Simulation summary

Task: estimate the r2SCAN+U result for Bi2CrPaO6 (P1, no. 1).
Answer: mean spins with what they induce (Cr) 3 μB